First-principles data

A (110) thin film of GdCu2In (about 9 Å thick, with titanium in place of the outermost gadolinium) was studied in HSE06, where its N(E) within ~0.2 eV of E_F equals 0.297 states/eV per atom, its spin polarization near E_F equals -30.62 % and its maximum atom-resolved spin moment equals 7.093 μ_B.
the (010) ordered Zr0.5Ti0.5N surface (C2/m) (film thickness 7.8 Å) was studied in PBEsol, where its N(E) within ~0.2 eV of E_F equals 0.547 states/eV per atom.
Within r2SCAN, the (10-10) beta-niobium hemicarbide surface (P-31m) (film thickness 6.2 Å) is found to have a N(E) within ~0.2 eV of E_F of 0.496 states/eV per atom.
Within LDA, the (001) surface of Ba3Ga2Si4 (C2/m) (8.8 Å film) is found to have a N(E) within ~0.2 eV of E_F of 0.299 states/eV per atom.
Within r²SCAN+D3(BJ)-ATM+SOC, a two-dimensional crystal of HfTaSnSe6 (Cm) (1 layer thick) is found to have a N(E) within ~0.2 eV of E_F of 0.237 states/eV per atom.
The (10-11) surface of Ta7Ni6 (R-3m) (12.5 Å film) was studied in r2SCAN, where its N(E) within ~0.2 eV of E_F equals 1.008 states/eV per atom.
Within r²SCAN+SOC, the (110) V4Pt5Au surface (P4/mmm) (film thickness 5.7 Å) is found to have a N(E) within ~0.2 eV of E_F of 0.917 states/eV per atom.
Within HSE06, the (001) surface of WMo2Si6 (Fmmm) (13.6 Å film) is found to have a N(E) within ~0.2 eV of E_F of 0.187 states/eV per atom.